Simulation summary

Calculations on Cs2NpCl4F2 (space group I4/mmm) with r²SCAN+U yield a modulus of the chlorine nuclear quadrupole coupling e²Qq/h of 6.06 MHz, a max. NQR freq. (Cl) of 3.08 MHz, an electric field gradient V_zz at F of 2.41 ×10²¹ V/m² and a F quadrupolar asymmetry parameter η_Q of 0.00.